First-principles data

L12 Pt3In [Pm-3m], (111) surface
functional: learned potential, on a structure that it relaxed and DFT didn't
adsorption energy of COOH by a learned potential, which relaxed the structure: -0.95 eV
adsorption energy of HCOO by a learned potential, which relaxed the structure: -0.74 eV
adsorption energy of COOH less that of HCOO by a learned potential, which relaxed the structure: -0.21 eV